Calculated properties

| Formula | Symmetry | System | Theory | Result |
|---|---|---|---|---|
| BaCaAg4 | Pmmm, No. 47 | 1:1 superlattice | r2SCAN | R(589 nm) 64.33 %; index of refraction n for 589 nm light 1.549; imaginary part of the refractive index at 589 nm 3.297; index of refraction n for 193 nm light 1.021; imaginary part of the refractive index at 193 nm 1.373 |
| Ni2ZnHgGa2 | P-4m2, No. 115 | 2:2 superlattice | r2SCAN | R(589 nm) 40.22 %; index of refraction n for 589 nm light 2.269; imaginary part of the refractive index at 589 nm 2.120; index of refraction n for 193 nm light 1.003; imaginary part of the refractive index at 193 nm 2.041 |
| FeRuSi4 | Pmma, No. 51 | 2:2 superlattice | rMS-RPBEl | R(589 nm) 42.49 %; index of refraction n for 589 nm light 3.989; imaginary part of the refractive index at 589 nm 1.690; index of refraction n for 193 nm light 2.534; imaginary part of the refractive index at 193 nm 3.087 |
| W3Sn | Pm-3n, No. 223 | - | r2SCAN | R(589 nm) 55.02 %; index of refraction n for 589 nm light 4.607; index of refraction n for 193 nm light 1.777; imaginary part of the refractive index at 193 nm 2.431 |
| HfTaSi | Pnma, No. 62 | - | AM05 | R(589 nm) 51.82 %; index of refraction n for 589 nm light 3.591; imaginary part of the refractive index at 589 nm 2.956; index of refraction n for 193 nm light 1.968; imaginary part of the refractive index at 193 nm 2.208 |
| Zn2InGaP2O2 | Pm | 2 + 2 superlattice | PBEsol | R(589 nm) 27.49 %; index of refraction n for 589 nm light 3.018; imaginary part of the refractive index at 589 nm 0.710; index of refraction n for 193 nm light 1.780; imaginary part of the refractive index at 193 nm 2.108 |
| YbPtPb2 | P4/mmm, No. 123 | - | r2SCAN | R(589 nm) 73.90 %; index of refraction n for 589 nm light 1.661; imaginary part of the refractive index at 589 nm 4.287; index of refraction n for 193 nm light 1.147; imaginary part of the refractive index at 193 nm 1.537 |
| NiPtCu6 | P4/nmm, No. 129 | 2:2 superlattice | r2SCAN | R(589 nm) 66.20 %; index of refraction n for 589 nm light 2.158; imaginary part of the refractive index at 589 nm 3.945; index of refraction n for 193 nm light 1.210; imaginary part of the refractive index at 193 nm 1.810 |